Calculated properties

formula	space group	system	functional	surface energy of the most stable (001) termination in the Si-rich limit [J m⁻²]	WF of the (001) surface with the termination favored at the silicon-rich chemical potential limit [eV]
LaAlSi	P-6m2	face: (0 0 1), rich: Si	r2SCAN meta-GGA	0.92	4.49